1. ferroelectric orthorhombic hafnium(IV) oxide, C–C complex (C(O)–C(O)), charge -2, at a 3-fold site of O and a 4-fold site of O, C1 symmetry, atom: the other of the defect's two C, with 1 C, 4 Hf and 1 O as neighbours: r2SCAN largest principal self-force constant with all other atoms frozen 27.2 eV/Å², second-largest eigenvalue of the single-atom Hessian (all other atoms frozen) 26.6 eV/Å², smallest eigenvalue of the on-site force-constant matrix with all other atoms held fixed 14.4 eV/Å²
2. alpha-quartz germanium(IV) oxide in P3_121, N–N complex (N(O)–N(O)), charge +1, C1 symmetry, atom: the other of the defect's two N, with 1 N and 2 Ge as neighbours: r2SCAN largest principal self-force constant with all other atoms frozen 37.7 eV/Å², second-largest eigenvalue of the single-atom Hessian (all other atoms frozen) 24.7 eV/Å², smallest eigenvalue of the on-site force-constant matrix with all other atoms held fixed 5.54 eV/Å²
3. zinc monoxide, N–S complex (N(O)–S(O)), charge +2, C1 symmetry, atom: the defect's S, with 1 N and 3 Zn as neighbours: r2SCAN largest principal self-force constant with all other atoms frozen 21.1 eV/Å², second-largest eigenvalue of the single-atom Hessian (all other atoms frozen) 11.6 eV/Å², smallest eigenvalue of the on-site force-constant matrix with all other atoms held fixed 6.95 eV/Å²
4. c-boron nitride, C incorporated on the N sublattice (C(N)), charge +1, C3v symmetry, atom: the defect's C, with 3 B as neighbours: r2SCAN (remark: the structure may be metastable in r2SCAN) largest principal self-force constant with all other atoms frozen 41.9 eV/Å², second-largest eigenvalue of the single-atom Hessian (all other atoms frozen) 38.9 eV/Å², smallest eigenvalue of the on-site force-constant matrix with all other atoms held fixed 16.4 eV/Å²
5. MgO in Fm-3m, B on Mg's site next to Sc on Mg's site, charge 0, C1 symmetry, atom: the defect's B, with 2 O and 2 Mg as neighbours: r2SCAN largest principal self-force constant with all other atoms frozen 22.6 eV/Å², second-largest eigenvalue of the single-atom Hessian (all other atoms frozen) 15.6 eV/Å², smallest eigenvalue of the on-site force-constant matrix with all other atoms held fixed 10.1 eV/Å²
6. diamond-cubic Ge in Fd-3m, C on Ge's site next to P on Ge's site, at the measured lattice, charge -1, C3v symmetry, atom: the defect's P, with 3 Ge as neighbours: r2SCAN largest principal self-force constant with all other atoms frozen 10.6 eV/Å², second-largest eigenvalue of the single-atom Hessian (all other atoms frozen) 10.6 eV/Å², smallest eigenvalue of the on-site force-constant matrix with all other atoms held fixed 5.86 eV/Å²
7. 4H-carborundum in P6_3mc, C–F complex (C(Si)–F(C)), 4H polytype, charge +2, Cs symmetry, atom: the defect's C, with 3 C as neighbours: r2SCAN largest principal self-force constant with all other atoms frozen 27.6 eV/Å², second-largest eigenvalue of the single-atom Hessian (all other atoms frozen) 26.7 eV/Å², smallest eigenvalue of the on-site force-constant matrix with all other atoms held fixed 11.7 eV/Å²
8. wurtzite AlN in P63mc, C on Al's site, charge +2, Cs symmetry, atom: the defect's C, with 3 N as neighbours: r2SCAN largest principal self-force constant with all other atoms frozen 40.0 eV/Å², second-largest eigenvalue of the single-atom Hessian (all other atoms frozen) 39.6 eV/Å², smallest eigenvalue of the on-site force-constant matrix with all other atoms held fixed 24.1 eV/Å²
9. bixbyite In2O3 in Ia-3, Ti on In's site next to interstitial O, charge -1, C1 symmetry, atom: the defect's O, with 1 Ti, 2 In and 4 O as neighbours: r2SCAN largest principal self-force constant with all other atoms frozen 28.5 eV/Å², second-largest eigenvalue of the single-atom Hessian (all other atoms frozen) 16.0 eV/Å², smallest eigenvalue of the on-site force-constant matrix with all other atoms held fixed 3.93 eV/Å²
10. zinc-blende GaAs in F-43m, Mg on Ga's site next to interstitial H, charge 0, Cs symmetry, atom: the defect's Mg, with 1 H and 3 As as neighbours: r2SCAN (remark: the cell may be too small) largest principal self-force constant with all other atoms frozen 10.4 eV/Å², second-largest eigenvalue of the single-atom Hessian (all other atoms frozen) 9.41 eV/Å², smallest eigenvalue of the on-site force-constant matrix with all other atoms held fixed 3.27 eV/Å²
11. zinc-blende AlAs in F-43m, O on As's site, charge +1, C3v symmetry, atom: the defect's O, with 3 Al as neighbours: r2SCAN (remark: the structure may be metastable in r2SCAN) largest principal self-force constant with all other atoms frozen 10.1 eV/Å², second-largest eigenvalue of the single-atom Hessian (all other atoms frozen) 10.1 eV/Å², smallest eigenvalue of the on-site force-constant matrix with all other atoms held fixed 5.59 eV/Å²
12. 2H-moly disulfide in P6_3/mmc, C–F complex (C(S)–F(S)), 2H polytype, at the measured lattice, charge -1, Cs symmetry, atom: the defect's C, with 3 Mo as neighbours: r2SCAN largest principal self-force constant with all other atoms frozen 21.6 eV/Å², second-largest eigenvalue of the single-atom Hessian (all other atoms frozen) 17.4 eV/Å², smallest eigenvalue of the on-site force-constant matrix with all other atoms held fixed 15.2 eV/Å²
13. C-type yttrium sesquioxide, Si–Si complex (Si(Y)–Si(Y)), charge +2, C1 symmetry, atom: one of the defect's two Si, with 4 O as neighbours: r2SCAN largest principal self-force constant with all other atoms frozen 37.4 eV/Å², second-largest eigenvalue of the single-atom Hessian (all other atoms frozen) 36.4 eV/Å², smallest eigenvalue of the on-site force-constant matrix with all other atoms held fixed 32.0 eV/Å²
14. θ-aluminum(III) oxide in C2/m, H in an interstitial position (H(i)), charge +1, Cs symmetry, atom: the defect's H, with 1 O as neighbours: r2SCAN largest principal self-force constant with all other atoms frozen 45.2 eV/Å², second-largest eigenvalue of the single-atom Hessian (all other atoms frozen) 3.91 eV/Å², smallest eigenvalue of the on-site force-constant matrix with all other atoms held fixed 1.15 eV/Å², harmonic zero-point energy difference (H minus D) 89 meV
15. hafnium zirconate in Pc, H–H complex (H(i)–H(i)), polar orthorhombic phase, Hf and Zr in alternate (001) planes, charge -2, C1 symmetry, atom: the defect's H with the longer distance to its nearest Zr, with 2 Zr, 1 Hf, 1 H and 4 O as neighbours: r2SCAN largest principal self-force constant with all other atoms frozen 9.09 eV/Å², second-largest eigenvalue of the single-atom Hessian (all other atoms frozen) 6.70 eV/Å², smallest eigenvalue of the on-site force-constant matrix with all other atoms held fixed 3.61 eV/Å², harmonic zero-point energy difference (H minus D) 70 meV
16. beta-gallium sesquioxide, N–N complex (N(O)–N(O)), charge +2, at a 3-fold site of O, Ci symmetry, atom: one of the defect's two N, with 1 N and 2 Ga as neighbours: r2SCAN largest principal self-force constant with all other atoms frozen 65.5 eV/Å², second-largest eigenvalue of the single-atom Hessian (all other atoms frozen) 21.0 eV/Å², smallest eigenvalue of the on-site force-constant matrix with all other atoms held fixed 8.69 eV/Å²